Simulation summary

1. amorphous InGaZnO4 of low density (5.53 g/cm³), In atom (neighbours O at 2.09, 2.10, 2.13, 2.19 and 2.21 Å; H at 2.23 Å; nearest metal Ga at 2.95 Å; 2.23 Å from the defect) at an O vacancy holding two H (charge +1; as two H on metals; the missing O was bonded to 2 In, 1 Ga and 1 Zn; nearest metals Ga at 1.7 Å, Zn at 2.0 Å, In at 2.6 Å, In at 2.9 Å and Ga at 3.1 Å): DFT (r2SCAN) (remark: a learned potential made the glass; the structure isn't a minimum in HSE06; this form is never the stable one in HSE06) net s spin on the atom (in its PAW sphere) -0.002 electrons, net p spin on the atom (in its PAW sphere) -0.002 electrons, net d spin on the atom (in its PAW sphere) 0.004 electrons